DFT results

4H-SiC (P6₃mc, no. 186), carbon vacancy complexed with an arsenic atom occupying a silicon lattice site (V_{C}–As_{Si}), 4H polytype, charge +2, spin 1/2, on the hexagonal site of C and the hexagonal site of Si, about C3v symmetry, nucleus: Si with 3 C at 1.84 to 1.85 Å, 3.18 Å from the atom with the most spin, mean of 3 alike
functional: DD-PBE0 on HSE06 geometries
remark: the isotropic part lacks core polarization
isotropic hyperfine interaction with the ²⁹Si nucleus: -44.9 MHz
A_dip(²⁹Si) (A∥ = A_iso + 2A_dip): -11.9 MHz

diamond cubic Si (Fd3̄m, no. 227), substitutional tellurium atom (Te_{Si}), charge +1, spin 1/2, about Td symmetry, nucleus: Si with 4 Si at 2.36 Å, 5.91 Å from the atom with the most spin, mean of 12 alike
functional: DD-PBE0 on HSE06 geometries
remark: probably depends on the cell's size; sensitive to the k-mesh; rough, as it's sensitive to the k-mesh; the isotropic part lacks core polarization
isotropic hyperfine interaction with the ²⁹Si nucleus: -4.75 MHz
A_dip(²⁹Si) (A∥ = A_iso + 2A_dip): -0.15 MHz

β-Si₃N₄, nitrogen-on-silicon antisite defect (N_{Si}), charge +2, spin 1/2, about Cs symmetry, nucleus: Si with 4 N at 1.72 to 1.73 Å, 1.72 Å from the atom with the most spin, the higher in isotropic coupling's size of 2 such
functional: DD-PBE0 on HSE06 geometries
remark: the isotropic part lacks core polarization
isotropic hyperfine interaction with the ²⁹Si nucleus: 32.2 MHz
A_dip(²⁹Si) (A∥ = A_iso + 2A_dip): 0.53 MHz

zinc-blende SiGe, interstitial carbon atom (Cᵢ), an ordered alloy, charge -1, spin 1/2, about Cs symmetry, nucleus: Si with 1 C at 1.78 Å and 3 Ge at 2.37 to 2.51 Å, 2.79 Å from the atom with the most spin
functional: PBEsol on HSE06 geometries
remark: the isotropic part lacks core polarization
isotropic hyperfine interaction with the ²⁹Si nucleus: -45.5 MHz
A_dip(²⁹Si) (A∥ = A_iso + 2A_dip): -0.40 MHz

quartz (SiO₂) (P3₂21, no. 154), interstitial copper atom (Cuᵢ), charge +2, spin 1/2, about C1 symmetry, nucleus: Si with 4 O at 1.57 to 1.69 Å, 2.76 Å from the atom with the most spin, the higher in isotropic coupling's size of 2 such
functional: DD-PBE0 on HSE06 geometries
remark: the isotropic part lacks core polarization
isotropic hyperfine interaction with the ²⁹Si nucleus: 3.08 MHz
A_dip(²⁹Si) (A∥ = A_iso + 2A_dip): -0.57 MHz

HfSiO4 (I41/amd), vacancy of Si, charge -1, spin 1/2, about C1 symmetry, nucleus: Si with 4 O at 1.63 Å, 2.91 Å from the atom with the most spin
functional: r2SCAN on HSE06 geometries
remark: the isotropic part lacks core polarization
isotropic hyperfine interaction with the ²⁹Si nucleus: -0.14 MHz
A_dip(²⁹Si) (A∥ = A_iso + 2A_dip): -0.49 MHz